First-principles data

GGA-PBEsol gives cubic KSrHfBiO6 (F-43m, cubic) ((001) biaxial strain, ε = +0.75%) a D_calc of 7.093 g cm⁻³, a nearest-neighbor distance averaged over all atoms of 2.236 Å, a shortest center-to-vertex distance in the Bi coordination polyhedron of 2.070 Å, a longest Bi bond length in the first coordination shell of 2.093 Å and a strain along the (001) plane normal of -0.293 %.
In the lab, ZrCu (Pm-3m) shows a = 3.262 Å (CsCl type). In the lab, ZrCu (amorphous) shows a density of 7.3 g/cm³. r²SCAN gives ZrCu (Pm-3m) a D_calc of 7.457 g cm⁻³, a nearest-neighbor distance averaged over all atoms of 2.818 Å, a lattice constant a of 3.254 Å and an average nearest-neighbor distance at the 8-coordinate Zr site of 2.818 Å.
GGA-PBE gives monoclinic Sn3HfO8 (C2/m, monoclinic) a D_calc of 7.245 g cm⁻³, a nearest-neighbor distance averaged over all atoms of 2.089 Å, a lattice constant a of 9.677 Å, a unit-cell parameter b of 6.486 Å, a cell length c of 4.839 Å and a β (conventional cell) of 90.15 degrees.
Experimentally, GeO2 (phase not stated) has a density of 4.28 g/cm³. GGA-PBEsol predicts that β-quartz GeO2 has a D_calc of 3.526 g cm⁻³, a nearest-neighbor distance averaged over all atoms of 1.736 Å, a lattice constant a of 5.381 Å, a cell length c of 5.896 Å and an average nearest-neighbor distance at the 4-coordinate Ge site of 1.736 Å.